Simulation summary

MgInAsSe in P3m1 by hybrid DFT (HSE06) → average volume per atom 27.7 A^3/atom
Si$_{13}$C$_{14}$P in R3 by DFT (r2SCAN) → average volume per atom 10.2 A^3/atom
Fe$_{4}$CoNi in C2/m by DFT (r2SCAN) → average volume per atom 11.5 A^3/atom
Cs$_{2}$TlCuGeTe$_{4}$ in P2$_{1}$2$_{1}$2$_{1}$ by DFT (r2SCAN) → average volume per atom 37.8 A^3/atom
AlS$_{2}$ in R3m by rev-vdW-DF2 → average volume per atom 18.1 A^3/atom
Tl2Zn3Se4 in Pmc21 by DFT (r2SCAN) → average volume per atom 25.2 A^3/atom
ErZr$_{3}$Ru$_{4}$ in Im$\bar{3}$m by DFT (r2SCAN) → average volume per atom 17.6 A^3/atom
VNiBe$_{2}$ in Fm$\bar{3}$m by DFT (PBEsol) → average volume per atom 9.7 A^3/atom